Simulation summary

Crystal  Case  Functional  Remark  Harmonic frequency ω [1/cm]
(101)-oriented alpha-cristobalite SiO$_{2}$ with 4.9 Q3 Si-OH surface sites per nm²  band of the skeletal bend at N bonded to two C, Hf and Si (one mode per cell) at the reacting site after the step Hf-O-H* + SiH(NMe2)3 → Hf-O-SiH(NMe2)2* + HNMe2 (earlier: HfCl4 binds at O-H and loses Cl as HCl, then H2O replaces the grafted group's Cl with OH, releasing HCl (three times)), lateral cell size 1.6 nm²  rev-vdW-DF2  such values missed their lab check in r2SCAN+rVV10; the product may have lower forms  409